Computed values

DFT-PBEsol predicts that intermetallic Nb2VMo(110) (Fm-3m) (slab thickness = 11.2 Å) has a surface energy γ of 2.61 J/m^2.
AM05 gives intermetallic Co5Ni2(001) (C2/m) (slab thickness = 10.8 Å) a total magnetic moment per atom of 1.41 μB/atom.